First-principles data

* VH4O2I2 (space group C2/m): DFT (PBEsol) (remark: doubtful) electron effective mass 1.11 m_0
* GaSF (space group Pnnm), 2D sheet, N = 4 layers: rVV10 electron effective mass 0.30 m_0
* sodium hexachlorozirconate (space group R-3), 2D sheet, 1-layer slab: HSEsol (remark: doubtful) electron effective mass 2.38 m_0
* Ca2SnSe4 (space group Pbam): HSEsol electron effective mass 0.28 m_0
* ScAsO3 (space group R3m): DFT (PBEsol) electron effective mass 1.10 m_0
* stannous chloride (space group C2/m): r2SCAN+rVV10 electron effective mass 0.46 m_0
* ZnCdHg2S3Se (space group Pm): mBEEF electron effective mass 0.09 m_0
* YSc3AlN5 (space group Imm2): r2SCAN meta-GGA (remark: doubtful) electron effective mass 0.30 m_0
* Sr3AsBi (space group Pmmn): DFT (PBEsol) electron effective mass 0.11 m_0
* KAg2VO4 (space group I-42m): DFT (PBEsol) electron effective mass 1.05 m_0
* In2Ga2B4As5P3 (space group P1): r2SCAN meta-GGA electron effective mass 0.47 m_0
* Rb2PdO2 (space group Cmc2_1): MS1 electron effective mass 2.07 m_0